Simulation summary

[hybrid DFT (HSE06)] InFeY (C2/m), at 6 gigapascals (remark: doubtful: it relaxed to a cell whose proportions differ from the given one's by over 8%): density of states within about 0.2 eV of the Fermi level = 0.406 states/eV per atom, spin polarisation near the Fermi level = 3.02 %, largest spin moment on one atom = 2.841 μB
[DFT (r2SCAN)] PuRh3 (Pm-3m), +3% biaxial strain in the (110) plane: density of states within about 0.2 eV of the Fermi level = 2.642 states/eV per atom, mean Fermi velocity = 1.586 10⁵ m/s, energy relative to the unstrained cell = 27.85 meV/atom, mean in-plane stress, positive in tension = 9.132 GPa
[DFT (r2SCAN)] CaMg2Ir (Cmcm), -1% biaxial strain in the (001) plane: density of states within about 0.2 eV of the Fermi level = 0.385 states/eV per atom, energy relative to the unstrained cell = 1.380 meV/atom, mean in-plane stress, positive in tension = -0.981 GPa
[rSCAN] CrAs2 (C2/m): density of states within about 0.2 eV of the Fermi level = 0.386 states/eV per atom
[DFT (PBEsol)] TiTa4C5 (R-3m): density of states within about 0.2 eV of the Fermi level = 0.284 states/eV per atom
[hybrid DFT (HSE06)] Mn4N (Pm-3m), under biaxial strain of -1.5% in the (110) plane: density of states within about 0.2 eV of the Fermi level = 0.476 states/eV per atom, spin polarisation near the Fermi level = 18.36 %, largest spin moment on one atom = 3.847 μB; vs observed: unstrained Mn4N (Pm-3m): ordered moment 0.9 μB (for Mn, face-centre Mn site, antiparallel to corner Mn)
[BEEF-vdW] LiScTaCoCu2Al3 (Pm): density of states within about 0.2 eV of the Fermi level = 0.759 states/eV per atom
[vdW-DF3-opt1] Pt2Si (Fm-3m): density of states within about 0.2 eV of the Fermi level = 0.588 states/eV per atom, mean Fermi velocity = 5.067 10⁵ m/s
[hybrid DFT (HSE06)] La4AlSbSe2 (P2/m): density of states within about 0.2 eV of the Fermi level = 0.260 states/eV per atom
[DFT (PBEsol)] MnCoGe (P-62m): density of states within about 0.2 eV of the Fermi level = 0.596 states/eV per atom, spin polarisation near the Fermi level = -22.95 %, shear modulus (Hill average) = 62.87 GPa, Young's modulus (Hill average) = 168.1 GPa, elastic constant C11 = 241.0 GPa, elastic constant C12 = 107.3 GPa
[hybrid DFT (HSE06)] ordered Ge1.5Si1.5C (Pm), under biaxial strain of +0.5% in the (001) plane: density of states within about 0.2 eV of the Fermi level = 0.069 states/eV per atom
[DFT (r2SCAN)] Ni3Sn4 (C2/m), -2.4% uniaxial strain along [100] (remark: doubtful: the average over energy may be far from the value at the Fermi level itself, and can even change the other way): density of states within about 0.2 eV of the Fermi level = 0.387 states/eV per atom
[DFT (PBEsol)] Si7C (Pm): density of states within about 0.2 eV of the Fermi level = 0.094 states/eV per atom
[rVV10] B2 CoFe (Pm-3m): density of states within about 0.2 eV of the Fermi level = 0.819 states/eV per atom, mean Fermi velocity = 3.673 10⁵ m/s, spin polarisation near the Fermi level = -61.02 %, largest spin moment on one atom = 2.784 μB, magnetocrystalline anisotropy (positive for an easy axis) = 0.000 meV/atom, magnetocrystalline anisotropy per volume (positive for an easy axis) = 0.000 MJ/m³; vs observed: ordered moment 2.9 μB (for Fe, ordered alloy, neutron diffraction and magnetometer); Fe0.5Co0.5 (alloy): magnetic anisotropy constant -0.0068 MJ/m³ (293 K, K1; composition in %)
[rSCAN] ordered Mg0.25Cd0.75Te (Pm-3m): density of states within about 0.2 eV of the Fermi level = 0.419 states/eV per atom
[DFT (r2SCAN)] Ti2CuAl (P21/m), -1.2% uniaxial strain along [100]: density of states within about 0.2 eV of the Fermi level = 0.682 states/eV per atom, energy relative to the unstrained cell = 0.915 meV/atom, uniaxial stress, positive in tension = -1.606 GPa